Simulation summary

## Ti3Ag2Ga [P4/mmm]
DFT-PBEsol results
elastic modulus C$_{33}$: 191.7 GPa
elastic modulus C$_{44}$: 87.20 GPa
polarization-averaged intraband plasma energy: 4.733 eV
Drude plasma frequency for light polarized in the basal plane: 5.525 eV
direction-averaged ρλ: 8.172 10⁻¹⁶ Ω m²
basal-plane ρλ: 5.978 10⁻¹⁶ Ω m²

## La$_2$RhPd [P4/mmm, no. 123]
DFT-PBEsol results
elastic modulus C$_{33}$: 120.9 GPa
elastic modulus C$_{44}$: 10.55 GPa
polarization-averaged intraband plasma energy: 4.716 eV
Drude plasma frequency for light polarized in the basal plane: 4.848 eV
Drude ħω_p (c-axis component): 4.440 eV
direction-averaged ρλ: 12.89 10⁻¹⁶ Ω m²

## ScHf3O2S2 [P3m1]
DFT-PBEsol results
elastic modulus C$_{33}$: 260.2 GPa
elastic modulus C$_{44}$: 103.7 GPa
Poisson's ratio (Hill): 0.294
longitudinal wave velocity of the polycrystalline aggregate: 5.326 km s⁻¹
transverse wave speed c$_T$ in a polycrystalline solid: 2.876 km s⁻¹
Debye temperature Θ$_D$ from the average sound velocity: 398.3 K

## Hg$_3$SnSeTe$_3$ [P4/mmm, no. 123]
DFT (LDA) results
elastic modulus C$_{33}$: 120.9 GPa
elastic modulus C$_{44}$: 18.24 GPa
Poisson's ratio (Hill): 0.321
longitudinal wave velocity of the polycrystalline aggregate: 3.190 km s⁻¹
transverse wave speed c$_T$ in a polycrystalline solid: 1.639 km s⁻¹
Debye temperature Θ$_D$ from the average sound velocity: 183.3 K

## Mg$_2$Cd$_3$Se$_5$ [I$\bar{4}$m2, no. 119]
DFT-r2SCAN results
elastic modulus C$_{33}$: 61.70 GPa
elastic modulus C$_{44}$: 23.79 GPa
Poisson's ratio (Hill): 0.357
longitudinal wave velocity of the polycrystalline aggregate: 3.950 km s⁻¹
transverse wave speed c$_T$ in a polycrystalline solid: 1.864 km s⁻¹
Debye temperature Θ$_D$ from the average sound velocity: 206.2 K

## ScTiSnN [P6$_3$mc, no. 186]
DFT-PBEsol results
elastic modulus C$_{33}$: 265.7 GPa
elastic modulus C$_{44}$: 92.67 GPa
Poisson's ratio (Hill): 0.229
longitudinal wave velocity of the polycrystalline aggregate: 6.448 km s⁻¹
transverse wave speed c$_T$ in a polycrystalline solid: 3.822 km s⁻¹
Debye temperature Θ$_D$ from the average sound velocity: 509.0 K

## TaRu$_2$RhAl$_2$ [P4mm, no. 99]
DFT-PBEsol results
elastic modulus C$_{33}$: 356.0 GPa
elastic modulus C$_{44}$: 106.2 GPa
polarization-averaged intraband plasma energy: 3.393 eV
Drude plasma frequency for light polarized in the basal plane: 3.863 eV
Drude ħω_p (c-axis component): 2.164 eV
direction-averaged ρλ: 16.86 10⁻¹⁶ Ω m²

## SrPt$_2$Al$_9$ [P6/mmm, no. 191]
DFT-PBEsol results
elastic modulus C$_{33}$: 117.8 GPa
elastic modulus C$_{44}$: 44.73 GPa
Poisson's ratio (Hill): 0.299
longitudinal wave velocity of the polycrystalline aggregate: 5.182 km s⁻¹
transverse wave speed c$_T$ in a polycrystalline solid: 2.775 km s⁻¹
Debye temperature Θ$_D$ from the average sound velocity: 345.3 K

## BaAuGe$_3$ [I4mm, no. 107]
DFT-PBEsol results
elastic modulus C$_{33}$: 113.3 GPa
elastic modulus C$_{44}$: 46.68 GPa
Γ-point frequency of the computational cell's topmost phonon branch: 201.9 cm^-1
Poisson's ratio (Hill): 0.286
longitudinal wave velocity of the polycrystalline aggregate: 3.824 km s⁻¹
transverse wave speed c$_T$ in a polycrystalline solid: 2.093 km s⁻¹

## Ge2Si3C2 [R3m]
DFT-PBEsol results
elastic modulus C$_{33}$: 295.2 GPa
elastic modulus C$_{44}$: 20.94 GPa
Poisson's ratio (Hill): 0.342
H$_V$ (empirical estimate): 5.854 GPa
longitudinal wave velocity of the polycrystalline aggregate: 6.286 km s⁻¹
transverse wave speed c$_T$ in a polycrystalline solid: 3.079 km s⁻¹

## YCuIn [P6$_3$/mmc, no. 194]
DFT-PBEsol results
elastic modulus C$_{33}$: 91.44 GPa
elastic modulus C$_{44}$: 48.54 GPa
polarization-averaged intraband plasma energy: 5.139 eV
Drude plasma frequency for light polarized in the basal plane: 4.362 eV
Drude ħω_p (c-axis component): 6.418 eV
direction-averaged ρλ: 11.53 10⁻¹⁶ Ω m²

## Ca$_2$LuS$_3$ [P$\bar{3}$m1, no. 164]
DFT-PBEsol results
elastic modulus C$_{33}$: 128.2 GPa
elastic modulus C$_{44}$: 65.50 GPa
Poisson's ratio (Hill): 0.224
longitudinal wave velocity of the polycrystalline aggregate: 5.553 km s⁻¹
transverse wave speed c$_T$ in a polycrystalline solid: 3.311 km s⁻¹
Debye temperature Θ$_D$ from the average sound velocity: 396.7 K

## ScRh2CuB [P4/mmm, no. 123]
DFT-PBEsol results
elastic modulus C$_{33}$: 343.4 GPa
elastic modulus C$_{44}$: 5.62 GPa
Poisson's ratio (Hill): 0.392

## HfZrN$_2$O [I4mm, no. 107]
DFT (LDA) results
elastic modulus C$_{33}$: 290.9 GPa
elastic modulus C$_{44}$: 16.28 GPa
Poisson's ratio (Hill): 0.395
longitudinal wave velocity of the polycrystalline aggregate: 6.051 km s⁻¹
transverse wave speed c$_T$ in a polycrystalline solid: 2.525 km s⁻¹
Debye temperature Θ$_D$ from the average sound velocity: 330.9 K

## TaAu$_2$ [P6$_3$/mmc, no. 194]
DFT-PBEsol results
elastic modulus C$_{33}$: 336.9 GPa
elastic modulus C$_{44}$: 33.94 GPa
Poisson's ratio (Hill): 0.390
longitudinal wave velocity of the polycrystalline aggregate: 3.863 km s⁻¹
transverse wave speed c$_T$ in a polycrystalline solid: 1.641 km s⁻¹
Debye temperature Θ$_D$ from the average sound velocity: 213.8 K

## BeCaSnSiP4 [I-4]
DFT-PBEsol results
elastic modulus C$_{33}$: 110.8 GPa
elastic modulus C$_{44}$: 0.53 GPa
Poisson's ratio (Hill): 0.455

## SrSc$_2$HfO$_6$ [R3, no. 146]
HISS results
elastic modulus C$_{33}$: 229.2 GPa
elastic modulus C$_{44}$: 72.83 GPa
Poisson's ratio (Hill): 0.293
longitudinal wave velocity of the polycrystalline aggregate: 6.749 km s⁻¹
transverse wave speed c$_T$ in a polycrystalline solid: 3.654 km s⁻¹
Debye temperature Θ$_D$ from the average sound velocity: 519.4 K

## Y$_5$Ga [P4/mmm, no. 123]
DFT-PBEsol results
elastic modulus C$_{33}$: 63.03 GPa
elastic modulus C$_{44}$: 39.02 GPa
polarization-averaged intraband plasma energy: 3.039 eV
Drude plasma frequency for light polarized in the basal plane: 3.164 eV
direction-averaged ρλ: 16.11 10⁻¹⁶ Ω m²
basal-plane ρλ: 15.82 10⁻¹⁶ Ω m²

## La$_2$MgZnN [P4/mmm, no. 123]
DFT-HSE06 results
elastic modulus C$_{33}$: 108.2 GPa
elastic modulus C$_{44}$: 50.62 GPa
Γ-point frequency of the computational cell's topmost phonon branch: 509.6 cm^-1
Poisson's ratio (Hill): 0.231
longitudinal wave velocity of the polycrystalline aggregate: 4.811 km s⁻¹
transverse wave speed c$_T$ in a polycrystalline solid: 2.844 km s⁻¹

## MnPtNi$_2$N [P4/mmm, no. 123]
DFT-PBEsol results
elastic modulus C$_{33}$: 389.6 GPa
elastic modulus C$_{44}$: 82.97 GPa
highest spin moment of any atom: 2.665 μB
Poisson's ratio (Hill): 0.337
longitudinal wave velocity of the polycrystalline aggregate: 5.537 km s⁻¹
transverse wave speed c$_T$ in a polycrystalline solid: 2.743 km s⁻¹

## BaZn$_3$Si [I4mm, no. 107]
DFT-PBEsol results
elastic modulus C$_{33}$: 87.03 GPa
elastic modulus C$_{44}$: 53.46 GPa
polarization-averaged intraband plasma energy: 5.002 eV
Drude plasma frequency for light polarized in the basal plane: 5.051 eV
Drude ħω_p (c-axis component): 4.902 eV
direction-averaged ρλ: 14.24 10⁻¹⁶ Ω m²

## YFe$_2$SiP [I4mm, no. 107]
HISS results
elastic modulus C$_{33}$: 243.8 GPa
elastic modulus C$_{44}$: 125.8 GPa
Poisson's ratio (Hill): 0.185
longitudinal wave velocity of the polycrystalline aggregate: 7.411 km s⁻¹
transverse wave speed c$_T$ in a polycrystalline solid: 4.606 km s⁻¹
Debye temperature Θ$_D$ from the average sound velocity: 630.7 K

## NbTa$_4$Mo [P3m1, no. 156]
DFT-PBEsol results
elastic modulus C$_{33}$: 292.2 GPa
elastic modulus C$_{44}$: 74.45 GPa
polarization-averaged intraband plasma energy: 6.633 eV
Drude plasma frequency for light polarized in the basal plane: 6.567 eV
Drude ħω_p (c-axis component): 6.764 eV
direction-averaged ρλ: 6.316 10⁻¹⁶ Ω m²

## NbMo$_2$Pt [P4$_2$/mmc, no. 131]
DFT-PBEsol results
elastic modulus C$_{33}$: 464.6 GPa
elastic modulus C$_{44}$: 58.50 GPa
Poisson's ratio (Hill): 0.340
longitudinal wave velocity of the polycrystalline aggregate: 5.571 km s⁻¹
transverse wave speed c$_T$ in a polycrystalline solid: 2.745 km s⁻¹
Debye temperature Θ$_D$ from the average sound velocity: 366.1 K

## Ba$_2$AgO$_2$F [R$\bar{3}$m, no. 166]
DFT-r2SCAN results
elastic modulus C$_{33}$: 54.17 GPa
elastic modulus C$_{44}$: 12.13 GPa
Poisson's ratio (Hill): 0.382
longitudinal wave velocity of the polycrystalline aggregate: 3.593 km s⁻¹
transverse wave speed c$_T$ in a polycrystalline solid: 1.571 km s⁻¹
Debye temperature Θ$_D$ from the average sound velocity: 187.0 K

## In$_2$Te$_5$ [I4/m, no. 87]
DFT-PBEsol results
elastic modulus C$_{33}$: 53.81 GPa
elastic modulus C$_{44}$: 12.07 GPa
Γ-point frequency of the computational cell's topmost phonon branch: 186.9 cm^-1
Poisson's ratio (Hill): 0.193
longitudinal wave velocity of the polycrystalline aggregate: 2.539 km s⁻¹
transverse wave speed c$_T$ in a polycrystalline solid: 1.567 km s⁻¹

## MgCu2Al3 [P4/mmm]
DFT-PBEsol results
elastic modulus C$_{33}$: 151.9 GPa
elastic modulus C$_{44}$: 46.15 GPa
polarization-averaged intraband plasma energy: 7.613 eV
Drude plasma frequency for light polarized in the basal plane: 7.950 eV
Drude ħω_p (c-axis component): 6.890 eV
direction-averaged ρλ: 9.279 10⁻¹⁶ Ω m²

## BaCaMg [P4/nmm, no. 129]
DFT-HSE06 results
elastic modulus C$_{33}$: 21.22 GPa
elastic modulus C$_{44}$: 11.21 GPa
Poisson's ratio (Hill): 0.303
longitudinal wave velocity of the polycrystalline aggregate: 3.042 km s⁻¹
transverse wave speed c$_T$ in a polycrystalline solid: 1.619 km s⁻¹
Debye temperature Θ$_D$ from the average sound velocity: 153.6 K

## MoCo$_2$B$_2$ [I4/mmm, no. 139]
DFT-PBEsol results
elastic modulus C$_{33}$: 559.4 GPa
elastic modulus C$_{44}$: 186.8 GPa
polarization-averaged intraband plasma energy: 5.190 eV
Drude plasma frequency for light polarized in the basal plane: 4.297 eV
Drude ħω_p (c-axis component): 6.624 eV
direction-averaged ρλ: 7.323 10⁻¹⁶ Ω m²

## WAlB$_4$ [P6/mmm, no. 191]
DFT-HSE06 results
elastic modulus C$_{33}$: 446.8 GPa
elastic modulus C$_{44}$: 53.68 GPa
Poisson's ratio (Hill): 0.295
longitudinal wave velocity of the polycrystalline aggregate: 7.094 km s⁻¹
transverse wave speed c$_T$ in a polycrystalline solid: 3.822 km s⁻¹
Debye temperature Θ$_D$ from the average sound velocity: 620.6 K

## La$_2$Ni$_2$AsP [P$\bar{6}$m2, no. 187]
DFT-PBEsol results
elastic modulus C$_{33}$: 149.3 GPa
elastic modulus C$_{44}$: 53.21 GPa
polarization-averaged intraband plasma energy: 2.555 eV
Drude plasma frequency for light polarized in the basal plane: 2.930 eV
Drude ħω_p (c-axis component): 1.551 eV
direction-averaged ρλ: 29.44 10⁻¹⁶ Ω m²

## SrMgCu$_2$Ag$_2$ [P$\bar{3}$m1, no. 164]
DFT-PBEsol results
elastic modulus C$_{33}$: 74.93 GPa
elastic modulus C$_{44}$: 18.37 GPa
Poisson's ratio (Hill): 0.353
longitudinal wave velocity of the polycrystalline aggregate: 3.690 km s⁻¹
transverse wave speed c$_T$ in a polycrystalline solid: 1.760 km s⁻¹
Debye temperature Θ$_D$ from the average sound velocity: 216.9 K